With DD-RSH-CAM, we obtain for triclinic C10H9N3 (P-1) (at a pressure of 2 GPa) a theoretical smallest direct gap of 4.864 eV.